DFT results

The (001) surface of MgZn in C2/m (18.4 Å film) was studied in PBE, where its electronic density of states near the Fermi level (within about 0.2 eV) equals 0.359 states/eV per atom.

the monoclinic TiMo₂S₄(0 1 0) surface in No. 12 (slab thickness = 4.7 Å) was studied in r2SCAN, where its electronic density of states near the Fermi level (within about 0.2 eV) equals 0.335 states/eV per atom.

the Heusler VMn₂Al(1 1 0) surface (slab thickness = 6.1 Å) was studied in r2SCAN (remark: doubtful), where its electronic density of states near the Fermi level (within about 0.2 eV) equals 0.536 states/eV per atom, its spin polarization P close to the Fermi level equals -17.87 % and its highest spin moment of any atom equals 3.228 Bohr magnetons.

The (001) surface of Li in Fm-3m (6.5 Å film) was studied in WC, where its electronic density of states near the Fermi level (within about 0.2 eV) equals 0.599 states/eV per atom.

A (100)-oriented film of HfSi (≈10 Å thick, Hf → Zr substitution at the outermost Hf sites) was studied in PBE, where its electronic density of states near the Fermi level (within about 0.2 eV) equals 0.561 states/eV per atom.

The (110) surface of RuIrGeSi in P4mm (6.2 Å film) was studied in r2SCAN, where its electronic density of states near the Fermi level (within about 0.2 eV) equals 0.564 states/eV per atom.

the orthorhombic AuCu(1 0 0) surface in No. 59 (slab thickness = 7.0 Å) was studied in PBEsol, where its electronic density of states near the Fermi level (within about 0.2 eV) equals 0.287 states/eV per atom.

The (100) surface of NiCu2 in Immm (6.2 Å film) was studied in r2SCAN, where its electronic density of states near the Fermi level (within about 0.2 eV) equals 0.665 states/eV per atom.

Within r2SCAN, the (11-20) surface of CoPt in R-3m (5.3 Å film) is found to have an electronic density of states near the Fermi level (within about 0.2 eV) of 0.942 states/eV per atom, a spin polarization P close to the Fermi level of -69.80 % and a highest spin moment of any atom of 2.173 Bohr magnetons.

The (010) surface of Ga in Cmce (3.9 Å film) was studied in PBE+D3(BJ) (remark: doubtful), where its electronic density of states near the Fermi level (within about 0.2 eV) equals 0.366 states/eV per atom.

The (001) surface of B20 MnSi in P213 (4.5 Å film) was studied in LDA, where its electronic density of states near the Fermi level (within about 0.2 eV) equals 0.733 states/eV per atom, its spin polarization P close to the Fermi level equals -27.99 % and its highest spin moment of any atom equals 2.541 Bohr magnetons.

Within PBEsol, the monoclinic Ta₂TiVC₄(0 1 0) surface in No. 12 (slab thickness = 6.1 Å) is found to have an electronic density of states near the Fermi level (within about 0.2 eV) of 0.466 states/eV per atom.

Within WC, the rock-salt AlAs(0 0 1) surface (slab thickness = 15.9 Å) is found to have an electronic density of states near the Fermi level (within about 0.2 eV) of 0.458 states/eV per atom.

Within r2SCAN, the orthorhombic ordered W₀.₅Mo₀.₅N(1 1 0) surface in No. 25 (slab thickness = 7.0 Å) is found to have an electronic density of states near the Fermi level (within about 0.2 eV) of 0.545 states/eV per atom.

the tetragonal RhPtAl₂(1 1 0) surface in No. 123 (slab thickness = 4.4 Å) was studied in LDA, where its electronic density of states near the Fermi level (within about 0.2 eV) equals 0.504 states/eV per atom.

Within WC, the rhombohedral AuAg(101̄0) surface in No. 166 (slab thickness = 4.2 Å) is found to have an electronic density of states near the Fermi level (within about 0.2 eV) of 0.312 states/eV per atom.